WAlS$_3$O (P$\bar{1}$)
functional: DFT-HSE06
remark: doubtful: the cell and its end members may not have kept one structure
enthalpy of mixing ΔH$_{mix}$ from the P21/c end members WAlO$_4$ and WAlS$_4$: 156.2 meV/atom